DFT results

gaseous H3PO3, name: phosphonic acid; binary-encounter-Bethe (BEB) theory on Hartree-Fock orbitals with an ωB97M-V threshold (remark: not checked against measurements); kiz (Maxwellian, Te = 2 eV): 7.2e-17 m³/s; kiz (Maxwellian, Te = 3 eV): 7.6e-16 m³/s; kiz (Maxwellian, Te = 5 eV): 6.2e-15 m³/s; kiz (Maxwellian, Te = 10 eV): 4e-14 m³/s
amorphous Si3N4 with 4.3 NH2 and 4.3 NH per nm², reaction N-H* + HfCp2Cl2 → N-Hf(C5H5)2Cl* + HCl (HfCp2Cl2 = dichlorobis(cyclopentadienyl)hafnium) at a full inhibitor layer of acetylacetone (enol) (bound by Hacac + NH2* → C5H7O2* + NH3; 3.4 per nm²), less one molecule per cell,, 1.16 nm² cell, gas at 10 Pa; transition-state theory on HSE06-D3(BJ)//r2SCAN+rVV10 (remark: not checked against measurements; from a constrained structure, not a true saddle; its edge-sharing tetrahedra may be unusually reactive; one patch of a glass that a learned potential made; the products lie above the transition state; the slab has a lower form; with estimated vibrations); log10 of the site-normalised net rate (s⁻¹) at 150 °C, parallel reactions not considered: -24.3; log10 of the site-normalised net rate (s⁻¹) at 250 °C, parallel reactions not considered: -19.9; log10 of the site-normalised net rate (s⁻¹) at 350 °C, parallel reactions not considered: -17.1
the gas-phase ion-pair formation e⁻ + TaH5 → TaH4⁺ + H⁻ + e⁻; ωB97M-V//ωB97X-D3(BJ) (remark: not checked against measurements); thermodynamic threshold energy at 0 K: 9.76 eV
tetragonal (P42/nmc) ZrO2 with La on 6.25% of the cation sites and compensating vacancies on 1.56% of the O sites, clamped to the polar phase's (111) plane at -1% biaxial strain, in its own lowest orientation, one quasi-random Zr30La2O63 cell; r2SCAN+rVV10 (remark: not checked against measurements); shortest axis of the pseudocubic unit cell: 5.114 Å; length of the middle pseudocubic axis: 5.118 Å; max(apc, bpc, cpc): 5.229 Å
low-density a-InGaZnO4 (ρ = 5.24 g/cm³), O atom (neighbours Ga at 1.87 Å (which has 4 O), Zn at 1.96 Å (4 O), In at 2.04 Å (5 O)), defect-free, quenched sample 3, 1 eV broadening, energy scale calibrated to ZnO's measured peak; r2SCAN with a full core hole (remark: not checked against measurements; a learned potential made the glass); maximum cross-section σ_max of the 1st of 3 O K-edge absorption peaks: 1.04 Mb; σ_peak (O K-edge, 2nd of 3 peaks): 1.08 Mb; oxygen K-edge X-ray absorption cross section at peak 3 of 3: 0.36 Mb
bare Mo(110), C atom (in CO; bonded to O, and to 3 Mo of the surface; one of 2 alike) of the adsorbed product of the step Co(C5H5)(CO)* → Co(C5H5)* + CO* (earlier: CoCp(CO)2 dissociates at its bond to CO), coverage 0.89 per nm²; r2SCAN on r2SCAN+rVV10 geometries (remark: the product may have lower forms); Q_Bader of C (ground state): 0.05 e; Bader charge on C in the core-hole state, including the charge of the hole: -0.53 e; screening electrons gained by the adsorbate with the core hole (Bader count, which overstates charge transfer): 1.11; full span of initial-state C 1s XPS shifts within the set of like atoms (highest − lowest): 0.07 eV
amorphous phase of In-Ga-Zn-O with 3:1:1 cation stoichiometry, O atom (bonded to 3 In and 1 Zn; 3.90 Å from the defect) at interstitial H (charge +1; as a hydroxyl; nearest metals In at 2.6 Å, In at 2.6 Å, In at 3.0 Å, Ga at 3.2 Å and In at 3.8 Å); DFT (r2SCAN) (remark: not checked against measurements; a learned potential made the glass; without the cell's charged background, about 0.2 eV higher per unit of positive charge; with the core hole its sign may differ); initial-state O 1s core-level shift (CLS) from the mean O binding energy in the defect-free film: 0.38 eV; initial-state chemical shift of the O 1s XPS binding energy from the same atom's defect-free value: 0.15 eV
gas-phase reaction ZnMe(nPr) → ZnHMe + propene; ωB97M(2)//PBE0-D3(BJ) (remark: not checked against measurements); reaction enthalpy ΔHr at T = 298 K: 95.7 kJ mol⁻¹
elementary step CH3C(C)C(C)CHCHCC* + O* → CH2C(C)C(C)CHCHCC* + OH* on Ru(0001); RPBE//rev-vdW-DF2 (remark: not checked against measurements); ΔrE for separately adsorbed species: 0.83 eV
polar orthorhombic (Pca21) Hf0.5Zr0.5O2, (111) film at +1% biaxial strain, one quasi-random Hf16Zr16O64 cell, single domain, axis 1 the long one and 3 along the polarization as counted from fluorite; DFT-PBEsol (remark: not checked against measurements); piezoelectric tensor element e33: -1.37 C m⁻²; piezoelectric tensor element e31: -1.86 C m⁻²; piezoelectric tensor element e32: -1.63 C m⁻²; piezoelectric tensor element e15: -0.31 C m⁻²; piezoelectric tensor element e24: 0.73 C m⁻²
Hf0.5Zr0.5O2 (polar orthorhombic Pca2₁) doped with Ba on 3.12% of the cation sublattice and charge-balanced by vacancies on 1.56% of O sites, stress-free, one quasi-random Zr16Hf15BaO63 cell, uniform polarization reversal with oxygen crossing the cation planes, through Pbcm; HSE06 on r2SCAN+rVV10 geometries (remark: not checked against measurements); ΔEsw (switching barrier): 170.8 meV per formula unit
Rh2Ga9 in P21/c, r2SCAN structure, axes b < a < c; LAK; ρ·λ (constant-MFP model, with ρ taken as 3/Tr σ): 28.2 ×10⁻¹⁶ Ω m²
substitutional N on the O site in amorphous In-Zn-O (In:Zn = 1:2), at an O site originally bonded to Zn at 2.00 Å, In at 2.08 Å, Zn at 2.09 Å, In at 2.09 Å; DFT (r2SCAN) (remark: a learned potential made the glass; not checked against measurements, and a related check on crystals missed; a single hole may be bound too weakly; one site in one model; may include the glass's own relaxation; includes a lasting rearrangement of the glass); correlation energy U: -0.26 eV
Ge–Si bond cleavage in GeH(OH)2-SiH3 (a cluster model of SiGe) by HF in aqueous solution, 3 further explicit waters, etchant at 1 mol/L, associative path; LC-ωPBE-D3(BJ)/SMD//B3LYP-D4 (remark: this method missed its lab check); free energy of the pre-reaction complex with respect to the isolated reactants at 25 °C: 17.7 kJ mol⁻¹; ΔG(INT1, adduct) at 25 °C relative to separated reactants: 61.2 kJ mol⁻¹; ΔG_TS2 relative to the free reactants (Ge-Si breaking, T = 25 °C): 169.0 kJ mol⁻¹; ΔG of the second intermediate vs. separated reactants (bond broken, new group bound to the center, 25 °C): 163.4 kJ mol⁻¹; ΔGPC relative to isolated reactants (T = 25 °C): -9.1 kJ mol⁻¹
amorphous phase of In-Ga-Zn-O with 1:4:1 cation stoichiometry, Ga atom (neighbours O at 1.84, 1.93, 1.96 and 2.08 Å; H at 1.60 Å; nearest metal Ga at 2.86 Å; 1.6 Å from the defect) at interstitial H (charge -1; as H on metal; nearest metals Ga at 1.6 Å, Ga at 1.7 Å, Ga at 2.9 Å, Ga at 3.1 Å and Ga at 3.2 Å); DFT (r2SCAN) (remark: not checked against measurements; a learned potential made the glass; usually not the lowest form at this charge; without the cell's charged background, about 0.2 eV higher per unit of positive charge; with the core hole its sign may differ); initial-state Ga 1s core-level shift (CLS) from the mean Ga binding energy in the defect-free film: 0.02 eV; initial-state chemical shift of the Ga 1s XPS binding energy from the same atom's defect-free value: -0.09 eV
YCuAs2 in P4/nmm, r2SCAN structure; r2SCAN + Boltzmann transport with a constant mean free path (remark: this method missed its lab check; the mean Hall coefficient's sign depends on the scattering that is assumed; the bands' parts of the mean Hall coefficient nearly cancel, so unequal scattering could change even its sign; so anisotropic that a polycrystal's value can lie far from the mean; numerically unsure, as it hardly conducts in one direction); initial slope dρ_H/dB of the ordinary Hall resistivity for B ∥ a at 295 K (negative if electron-like): 0.247 ×10⁻¹⁰ m³/C; low-field ordinary Hall coefficient RH at 295 K for B ∥ c: 2.30 ×10⁻¹⁰ m³/C; orientationally averaged weak-field ordinary Hall coefficient at 295 K: 0.933 ×10⁻¹⁰ m³/C
transition state for O diffusion into Cu(111), 2.0 O atoms/nm², between its most stable site up to 2.15 Å deep and that 2.15 to 4.3 Å deep; rev-vdW-DF2; largest atomic displacement in the host lattice: 0.33 Å; deformation energy E_def of the host lattice: 1.38 eV
hydroxyl-terminated α-Al2O3(0001) (15.3 μ-OH/nm²), gain peak (mostly the umbrella of CH3 bonded to Si; the lower in wavenumber of 2 such) in the infrared difference spectrum (after less before, reacting groups only, field normal to the surface, 20 cm-1 line width) of the step O-H* + SiMe3Cl → O-SiMe3* + HCl, 1.4 nm² cell; r2SCAN+rVV10 (remark: such values missed their lab check in r2SCAN+rVV10; the product may have lower forms); harmonic frequency ω: 1234 cm⁻¹
Ge, substitutional antimony impurity, at the measured lattice, charge +1, atom: Ge with 3 Ge at 2.44 to 2.45 Å and 1 Sb at 2.62 Å, 2.6 Å from the defect; HSE06 ΔSCF on r2SCAN geometries (remark: such values missed their lab check; one k-point can split like atoms by about 0.3 eV); Ge 2p binding energy shift with respect to the pristine bulk: 0.44 eV
the reaction SiBr3I* → SiBr3* + I* on Si-terminated C49-TiSi2(021) (axes a < c < b); rev-vdW-DF2; Si-I bond length in the transition state (breaking bond): 2.82 Å; abs(ν_imag) at the TS, rigid slab: 17 cm⁻¹; total net Bader charge of the adsorbed species in the TS geometry: -0.40 e; zero-point energy correction to the forward activation energy: -0.01 eV
amorphous In-Ga-Zn oxide (In:Ga:Zn = 2:1:2), O atom (bonded to 3 In and 1 Zn at 2.00 to 2.39 Å), defect-free, quenched sample 4; LAK on r2SCAN geometries (remark: such values missed their lab check; a learned potential made the glass); nuclear quadrupole coupling constant C_Q of ¹⁷O: 1.93 MHz
Ga substituting for one Al atom in the outermost atomic layer of Al-terminated θ-CuAl2(001); RPBE on rescaled rev-vdW-DF2 geometries (remark: the same calculation in rev-vdW-DF2 missed its lab check on pure metals; run without spin, though it may be magnetic); E_form(Ga_Al) with respect to GaH3(g) − 3/2 H2(g) and solid Al: -1.34 eV; E_segr from a like site at 4.7 Å depth to this site (negative if exothermic): -0.37 eV
amorphous phase of In-Ga-Zn-O with 1:2:1 cation stoichiometry, In atom (neighbours O at 2.03, 2.13, 2.15, 2.17 and 2.24 Å; nearest metal Ga at 3.17 Å; 4.13 Å from the defect) at an O vacancy (charge +1; the missing O was bonded to 1 In, 2 Ga and 1 Zn; nearest metals Ga at 1.9 Å, Zn at 2.0 Å, In at 2.3 Å, Ga at 2.5 Å and Ga at 3.1 Å); DFT (r2SCAN) (remark: not checked against measurements; a learned potential made the glass; this method's Ga and In couplings were 30 to 70% too small in two measured radicals; the isotropic part lacks core polarization; this form is never the stable one in HSE06); ¹¹⁵In Fermi contact hyperfine coupling: 145 MHz; A_min(¹¹⁵In) (hyperfine principal value of smallest magnitude): 143 MHz; intermediate-magnitude principal value of the ¹¹⁵In hyperfine tensor: 144 MHz; ¹¹⁵In hyperfine coupling tensor principal component (largest in magnitude): 148 MHz
Ga-substituted tetragonal WSi2(112) (Si-terminated, one Si → Ga, site depth 0.5 Å); RPBE on rescaled rev-vdW-DF2 geometries (remark: the same calculation in rev-vdW-DF2 missed its lab check on pure metals); E_form(Ga_Si) with respect to GaH3(g) − 3/2 H2(g) and solid Si: -1.09 eV; E_segr from a like site at 4.4 Å depth to this site (negative if exothermic): -0.66 eV